MgMn<sub>2</sub>As<sub>2</sub> in No. 164
functional: r²SCAN
K<sub>0</sub>: 63 GPa

zirconium monosulfide in No. 129
functional: r²SCAN
magnetization M: 0.00 μB/atom

CsBr3 in Pnma
functional: r²SCAN
density ρ: 3.83 g/cc
E<sub>compound</sub> − E<sub>competing</sub> phases: -21 meV per atom
cohesion energy: 2.27 eV atom⁻¹

Tb2Fe12P7 in Pm
functional: r²SCAN
density ρ: 7.41 g/cc
E<sub>compound</sub> − E<sub>competing</sub> phases: 35 meV per atom
N(E<sub>F</sub>): 0.47 per eV per atom

HfZr<sub>2</sub>C<sub>3</sub> in No. 71
functional: r²SCAN
volume: 12.9 Å³/atom

inverse perovskite Ba<sub>3</sub>PbO
functional: r2SCAN+rVV10
shear modulus: 29 GPa
elastic modulus (E): 69 GPa

Ni3Zn in Pm-3m
functional: r²SCAN
density ρ: 9.10 g/cc
E<sub>compound</sub> − E<sub>competing</sub> phases: 22 meV per atom
cohesion energy: 3.96 eV atom⁻¹
N(E<sub>F</sub>): 0.62 per eV per atom

YCBr in No. 12
functional: optB86b-vdW
ΔH<sub>f</sub>: -1.18 eV atom⁻¹

IrGeAs in No. 31, (100) facet
functional: r²SCAN
E<sub>surf</sub>: 1.46 J m⁻²

Tb<sub>2</sub>MnSe<sub>4</sub> in No. 227
functional: HSE06
highest zone-centre vibrational wavenumber from HSE06, excluding the LO shift: 200 1/cm
IR intensity of the strongest mode (HSE06): 953 km/mol per formula unit
volume-normalised total infrared band strength at the HSE06 level: 9.06 km/mol per Å³
relative contribution of the most intense peak to the total infrared intensity at the HSE06 level: 53 %

Zn<sub>2</sub>PI in No. 33
functional: r²SCAN
density ρ: 4.63 g/cc
E<sub>compound</sub> − E<sub>competing</sub> phases: -12 meV per atom
cohesion energy: 2.35 eV atom⁻¹

Ba<sub>4</sub>Ga<sub>3</sub>Si in No. 38
functional: optB86b-vdW
volume: 33.3 Å³/atom